Crystal & Space group & System & Functional & Remark & Result \\
\hline
La2LuScO6 & P-6m2, no. 187 & - & r2SCAN & - & E_f -3.51 eV atom⁻¹ \\
AuSn & P6/mmm, no. 191 & - & vdW-DF-cx & doubtful & density of states N(E) averaged over approximately E_F ± 0.2 eV 0.490 states/eV per atom \\
C10H24P2O4 & C2/m, no. 12 & +2% [001] uniaxial strain, lateral dimensions fixed & RS-DDH & - & calculated minimum direct energy gap 7.160 eV \\
TiIrCuIn & F-43m, no. 216 & ε_biax = -0.8% in the (111) plane & PBEsol & - & V/N 15.2 Å3/atom \\
C26H10N4 & P-1, no. 2 & under an applied pressure of 4 GPa & rVV10 & doubtful: the cell isn't fully relaxed; without LO-TO splitting & highest Γ-point phonon frequency 3160 cm^-1 \\
CBr4N2S3 & Pna21, no. 33 & under an applied pressure of 2 GPa & rVV10 & - & V/N 21.5 Å3/atom \\
AgCo2SbTe4 & I-42m & - & r2SCAN & doubtful: two programs disagree under PBEsol & E_f 0.15 eV atom⁻¹ \\
Co2Ag2Ir3 & Cm, no. 8 & ε_biax = +0.8% in the (001) plane & PBEsol+DMFT & - & max. long-lived d moment (PM state) 1.008 μ_B; highest instantaneous on-site magnetic moment of the d electrons 1.688 μ_B; m*/m_band 1.866 \\